Simulation summary

At the rev-vdW-DF2//r²SCAN+rVV10 level, the reaction Mn(NH2)* + Cl* + NH3(g) → Mn(NH2)2* + HCl(g) at a top Mn atom (originally bonded to 5 Cl) on (10-14)-oriented MnCl₂ surface (1.58 nm² surface cell) (remark: not checked against measurements) shows a reaction energy of ligand uptake of 0.96 eV.
At the rev-vdW-DF2//r²SCAN+rVV10 level, the reaction Zn* + F* + SiBr4(g) → ZnBr* + SiFBr3(g) at the added Zn atom (originally bonded to 5 F) on ZnF2(110) with one added ZnF2 unit (1.65 nm² cell) (remark: not checked against measurements) shows a reaction energy of ligand uptake of -1.07 eV.